Within MACE-MPA-0 (machine-learned potential), the monoclinic Nb4VC5 (110) surface in C2/m (t_film = 8.8 Å) is found to have a surface energy of 2.54 J m⁻².
Within DFT-r2SCAN, the tetragonal Sr2Ag2NiO2Se2 (100) surface in I4/mmm (t_film = 4.0 Å) is found to have a surface energy of 0.88 J m⁻².
Within BLYP, the rhombohedral TaTiSi2 (11-20) surface in R-3m (t_film = 7.1 Å) (remark: doubtful: it includes the strain energy of another functional's geometry) is found to have a surface energy of 1.38 J m⁻².
Within DFT-r2SCAN, the (100) surface of Au2Cu13 in P-1 (10.7 Å film) is found to have a surface energy of 1.73 J m⁻².
the tetragonal YCuP (110) surface in I4_1md (t_film = 5.5 Å) was studied in DFT-HSE06 (remark: doubtful: it includes the strain energy of another functional's geometry), where its surface energy equals 1.31 J m⁻².
Within DFT-r2SCAN, the orthorhombic InGa2N2As (010) surface in Imm2 (t_film = 3.6 Å) is found to have a surface energy of 0.57 J m⁻².
The (11-20) surface of CsNaHgF6 in P312 (5.9 Å film) was studied in DFT-PBEsol, where its surface energy equals 0.27 J m⁻².
Within r2SCAN+SOC, the (100) surface of La4RuIr in Cmmm (18.8 Å film) (remark: doubtful: it includes the strain energy of another functional's geometry) is found to have a surface energy of 0.72 J m⁻².
The (110) surface of RuIr5 in P4/mmm (3.8 Å film) was studied in DFT-PBEsol, where its surface energy equals 3.36 J m⁻².
Within DFT (LDA), the (010) surface of MgCN2 in Pnma (8.1 Å film) (remark: doubtful: it includes the strain energy of another functional's geometry) is found to have a surface energy of 0.96 J m⁻².
Within optB88-vdW, the (101) surface of HfTa4Si3 in I4/mcm (11.3 Å film) (remark: doubtful: it includes the strain energy of another functional's geometry) is found to have a surface energy of 2.13 J m⁻².
the monoclinic Rb2MoO2S2 (001) surface in C2/c (t_film = 8.4 Å) was studied in DFT-HSE06, where its surface energy equals 0.11 J m⁻².